Calculated properties

InCdBiCl6 [P312]
functional: DD-r²SCANH
theoretical band gap: 5.15 eV

BaHOAt [C2/m]
functional: r²SCAN+D3(BJ)
volume: 28.4 Å³ per atom

Ba2Cd2Au4ZnHg [C222]
functional: PBEsol
remark: doubtful
density of states within about 0.2 eV of the Fermi level: 0.468 states/eV per atom

ordered In0.8Al0.2P [Imm2]
functional: MS-PBEl
electron effective mass: 0.10 electron masses

Cs2PbCl3I [I4mm]
functional: r²SCAN+D3(BJ)
remark: doubtful: it includes the strain energy of another functional's geometry
formation energy: -1.87 eV per atom

NaAuPbTe2 [P2/c]
functional: PBEsol
bulk modulus: 27 GPa

Ca4AgAs [P2/m]
functional: r²SCAN+D3(BJ)
volume: 33.7 Å³ per atom

InYAuAg [F-43m]
functional: r²SCAN
remark: without LO-TO splitting
highest zone-center phonon: 156 cm⁻¹